Calculated properties

- aqueous conversion of [Ce(CO3)(H2O)7]⁺ (capped square antiprismatic, doublet, ligand bound by 2 O) to [Ce(CO3)(H2O)6]⁺ (dodecahedral, doublet, ligand bound by 2 O), balanced by liquid water; ligand, in any protonation state: carbonate: ωB97M-V/SMD//B3LYP-D4 with no outer waters (remark: not checked against measurements) standard free energy change ΔG° at 25 °C 0.1 kJ/mol
- aqueous conversion of [VO(C3H3O4)(C3H4O4)(OH)]⁺ (octahedral, singlet, ligand bound by 4 carboxyl O, protonated at carboxyl O ×3) to [VO(C3H3O4)(C3H4O4)(OH)(H2O)2]⁺ (octahedral, singlet, ligand bound by 2 carboxyl O, protonated at carboxyl O ×3), balanced by liquid water; ligand, in any protonation state: malonate: ωB97M-V/SMD//B3LYP-D4 with 12 explicit outer waters and a learned potential's vibrations (remark: not checked against measurements; unsure by about 10 kJ/mol; a species often fell apart among outer waters) standard free energy change ΔG° at 25 °C 8.0 kJ/mol
- aqueous conversion of [Cd(C5H7O2)(OH)(H2O)2] (distorted trigonal bipyramidal, singlet, ligand bound by 2 carbonyl O) to [Cd(C5H7O2)(OH)(H2O)] (tetrahedral, singlet, ligand bound by 2 carbonyl O), balanced by liquid water; ligand, in any protonation state: acetylacetonate: PBE0-D3(BJ)/SMD//B3LYP-D4 with no outer waters (remark: not checked against measurements) standard free energy change ΔG° at 25 °C -4.5 kJ/mol
- aqueous conversion of [Co(C3H2O4)(OH)(H2O)3] (octahedral, singlet, ligand bound by 2 carboxyl O) to [Co(C3H2O4)(OH)(H2O)4] (octahedral, singlet, ligand bound by 1 carboxyl O), balanced by liquid water; ligand, in any protonation state: malonate: LC-ωPBE-D3(BJ)/SMD//B3LYP-D4 with no outer waters (remark: not checked against measurements) standard free energy change ΔG° at 25 °C 35.0 kJ/mol
- aqueous conversion of [Cu(C2H3O2)3(H2O)2]⁻ (square pyramidal, doublet, ligand bound by 3 carboxyl O) to [Cu(C2H3O2)3]⁻ (square planar, doublet, ligand bound by 4 carboxyl O), balanced by liquid water; ligand, in any protonation state: acetate: ωB97M-V/SMD//B3LYP-D4 with no outer waters (remark: not checked against measurements) standard free energy change ΔG° at 25 °C -5.5 kJ/mol
- the aqueous conversion of [Hf(C4H4O5)(H2O)5]²⁺ (dodecahedral, singlet, ligand bound by 1 alcohol O and 2 carboxyl O, protonated at carboxyl O) to [Hf(C4H4O5)(H2O)6]²⁺ (dodecahedral, singlet, ligand bound by 1 alcohol O and 1 carboxyl O, protonated at carboxyl O), balanced by liquid water; ligand, in any protonation state: L-malate: r2SCAN-D4/SMD//B3LYP-D4 with no outer waters (remark: not checked against measurements) standard free energy change ΔG° at 25 °C 1.7 kJ/mol
- aqueous conversion of [Y(C6H4O2)2(H2O)4]⁻ (dodecahedral, singlet, ligand bound by 4 phenolic O) to [Y(C6H4O2)2(H2O)5]⁻ (dodecahedral, singlet, ligand bound by 3 phenolic O), balanced by liquid water; ligand, in any protonation state: catecholate: ωB97M-V/SMD//B3LYP-D4 with 12 explicit outer waters and a learned potential's vibrations (remark: not checked against measurements; unsure by about 10 kJ/mol) standard free energy change ΔG° at 25 °C 18.0 kJ/mol
- the aqueous conversion of [MoO(C3H2O4)(OH)(H2O)2] (distorted octahedral, doublet, ligand bound by 2 carboxyl O) to [MoO(C3H2O4)(OH)(H2O)] (trigonal bipyramidal, doublet, ligand bound by 2 carboxyl O), balanced by liquid water; ligand, in any protonation state: malonate: r2SCAN-D4/SMD//B3LYP-D4 with no outer waters (remark: not checked against measurements) standard free energy change ΔG° at 25 °C 6.8 kJ/mol
- aqueous conversion of [Ce(C6H4O2)2(OH)(H2O)]²⁻ (roughly trigonal prismatic, doublet, ligand bound by 4 phenolic O) to [Ce(C6H4O2)2(OH)]²⁻ (square pyramidal, doublet, ligand bound by 4 phenolic O), balanced by liquid water; ligand, in any protonation state: catecholate: PBE0-D3(BJ)/SMD//B3LYP-D4 with no outer waters (remark: not checked against measurements) standard free energy change ΔG° at 25 °C -1.2 kJ/mol
- aqueous conversion of [Cu(C6H8N3O2)(H2O)4]⁺ (octahedral, doublet, ligand bound by 1 amine N and 1 ring N, protonated at ring N) to [Cu(C6H8N3O2)(H2O)2]⁺ (square pyramidal, doublet, ligand bound by 1 amine N, 1 carboxyl O and 1 ring N, protonated at ring N), balanced by liquid water; ligand, in any protonation state: L-histidinate: r2SCAN-D4/SMD//B3LYP-D4 with no outer waters (remark: not checked against measurements) standard free energy change ΔG° at 25 °C -6.6 kJ/mol
- the aqueous conversion of [Bi(NH2OH)(OH)(H2O)5]²⁺ (capped octahedral, singlet, ligand bound by 1 amine N, protonated at O on N) to [Bi(NH2OH)(OH)(H2O)5]²⁺ (capped trigonal prismatic, singlet, ligand bound by 1 O on N, protonated at amine N), ligand, in any protonation state: hydroxylamine: ωB97M-V/SMD//B3LYP-D4 with 12 explicit outer waters and a learned potential's vibrations (remark: not checked against measurements; unsure by about 10 kJ/mol) standard free energy change ΔG° at 25 °C 2.0 kJ/mol
- aqueous conversion of [Fe(C4H2O4)(H2O)4]⁺ (octahedral, sextet, ligand bound by 2 carboxyl O) to [Fe(C4H3O4)(OH)(H2O)4]⁺ (octahedral, sextet, ligand bound by 1 carboxyl O, protonated at carboxyl O), balanced by liquid water; ligand, in any protonation state: maleate: ωB97M-V/SMD//B3LYP-D4 with 12 explicit outer waters and a learned potential's vibrations (remark: not checked against measurements; unsure by about 10 kJ/mol) standard free energy change ΔG° at 25 °C 27.0 kJ/mol